Calculated properties

When thallium orthosilicate (Tl4SiO4) in I-4, #82 is calculated with HSE06 under pressure (with r²SCAN's cells and pressures), the change in the lowest direct HSE06 energy gap per unit volumetric strain is 3.93 eV.